Calculated properties

| compound | space group | method | remark | formation energy [eV/atom] |
|---|---|---|---|---|
| Ba-Sr-Ni compound Ba₆Sr₈Ni | R-3 | BEEF-vdW | doubtful: it includes the strain energy of another functional's geometry | 0.0 |
| SmZn2Al2 | I4/mmm | r2SCAN | not the ground state; doubtful: it includes the strain energy of another functional's geometry | -0.4 |
| In₅GaP₄As₂ | Cm | r2SCAN | - | -0.4 |
| Ti-V-Cr compound TiV₄Cr | C2/m | HSE06 | doubtful: it includes the strain energy of another functional's geometry | 0.2 |
| GeSbSe₃ | R-3 | r2SCAN | doubtful: it includes the strain energy of another functional's geometry | -0.3 |
| Hf-Zr-Ni-Au compound HfZr₃Ni₄Au₂ | Amm2 | r2SCAN | - | -0.6 |
| hafnium zirconium vanadium antimonide (Hf₄Zr₂VSb₂) | Amm2 | LDA | doubtful: it includes the strain energy of another functional's geometry | -0.4 |
| V₁₂Mo₂SiGe | Fm-3 | LDA | doubtful: it includes the strain energy of another functional's geometry | -0.2 |